Calculated properties

[WC] FeRhSi2 (space group P4/mmm): density of states within about 0.2 eV of the Fermi level = 0.611 states/eV per atom, mean Fermi velocity = 3.374 10⁵ m/s, spin polarisation near the Fermi level = 62.26 %, largest spin moment on one atom = 0.863 μB
[r2SCAN+D3(BJ)+SOC] tetragonal AuZrGe₂ (space group #129), same cell size and shape as ZrCuGe₂: density of states within about 0.2 eV of the Fermi level = 0.374 states/eV per atom
[AM05] trigonal SnGe₂ (space group #164): density of states within about 0.2 eV of the Fermi level = 0.056 states/eV per atom
[DFT-HSE06] monoclinic Cd₂Ge₂AsP₃ (space group #5), +2% [100] uniaxial strain: calculated band gap = 1.3 eV
[DFT-HSE06] cubic AuCa₂Si (space group #225): calculated band gap = 0.0 eV
[GW (G₀W₀@r2SCAN)] monoclinic GaIn₃P₂Sb₂ (space group #5): calculated band gap = 0.8 eV
[MACE-MPA-0 (machine-learned potential)] orthorhombic Pt₆Fe₂MnMg₃ (space group #65) (remark: not the ground state): bulk modulus = 151 GPa
[DFT (LDA)] Hg2CuTi-type GaCoTi₂: lowest optical phonon at the zone centre (negative if imaginary) = 170.3 cm⁻¹
[DFT-r2SCAN] hexagonal YFrS₂ (space group #194): calculated band gap = 2.5 eV
[MN15-L] tetragonal CdBeRb₂As₂ (space group #115): electron effective mass = 0.12 m_e
[DFT-r2SCAN] rhombohedral YKSSe (space group #160): density = 3.617 g/cm³, mean distance to the nearest neighbour = 2.914 Å, lattice constant a = 4.118 Å, lattice constant c = 22.41 Å, mean distance from the K site to its 6 nearest neighbours = 3.245 Å
[DFT-HSE06] tetragonal RbKO (space group #129): formation energy = -0.8 eV/atom